First-principles data

trigonal Cu$_{3}$CdO$_{4}$ (P3m1, no. 156), neutral Cu vacancy (site 3 of 3), 32-atom cell by HSE → total spin moment m$_{s}$ of the cell 13 μ_B, maximum spin magnetic moment on a single atom 0.790 μ_B
orthorhombic ordered Zr$_{0.5}$Ti$_{0.5}$B$_{2}$ (Immm, no. 71) by GGA-PBEsol → density of states within about 0.4 eV of the Fermi energy 0.122 states/eV per atom
tetragonal SnHfCaSrO$_{6}$ (I$\bar{4}$, no. 82) by MACE-MPA-0 (machine-learned potential) → formation energy referenced to the I4/m phases of Sr$_{2}$HfSnO$_{6}$ and Ca$_{2}$HfSnO$_{6}$ 0.217 meV per atom
beta-Ga2O3 (C2/m), (100) surface, 11.9 Å film by WC → IP 7.2 eV
rhombohedral ordered CuIn$_{0.5}$Al$_{0.5}$O$_{2}$ (R$\bar{3}$m, no. 166), (11$\bar{2}$0) slab, 4.6 Å film by GGA-PBEsol → γ$_{surf}$ 1.1 J m-2
rhombohedral ordered MgSn$_{0.5}$Ge$_{0.5}$O$_{3}$ (R3, no. 146), neutral Sn-on-Mg antisite (site 2 of 2), 40-atom cell by HSE06@PBE → calculated largest energy gap near the Fermi level 3.228 eV, calculated energy gap between occupied and unoccupied states 2.020 eV
tetragonal Ni$_{3}$Co$_{3}$Sb$_{2}$ (P4mm, no. 99) by GGA-PBEsol (remark: doubtful: the average over energy may be far from the value at the Fermi level itself, and can even change the other way) → spin polarization around the Fermi energy -14.16 %
hexagonal MoTiN$_{2}$ (P$\bar{6}$m2, no. 187), S incorporated on the N sublattice, 1 in 18 by GGA-PBEsol → a-axis lattice constant 2.899 angstrom, c 5.393 angstrom, average nearest-neighbor distance at the 6-coordinate dopant site 2.294 angstrom, relative change in volume per atom 2.972 %
B3 BeSe, P incorporated on the Se sublattice, 1 in 27 by SCAN (remark: doubtful: the moment doesn't fit the electron count, so bands are partly filled on this k-mesh) → total spin moment m$_{s}$ of the cell 0.772 μ_B, maximum spin magnetic moment on a single atom 0.113 μ_B
orthorhombic AlTaB$_{4}$ (Pmmm, no. 47) by GGA-PBEsol → density of states within about 0.4 eV of the Fermi energy 0.195 states/eV per atom
Pt (Fm-3m) by LDA → polarization-averaged intraband plasma energy 8.901 eV, product of resistivity and electron mean free path, averaged over directions 3.437 10⁻¹⁶ Ω m²; vs lab value: plasma energy = 5.1 eV
chalcostibite CuSbS$_{2}$, (100) slab, 15.0 Å film by GGA-PBEsol → IP 5.1 eV; vs lab value: CuSbS2 (Pnma): ionisation energy = 4.98 eV (XPS)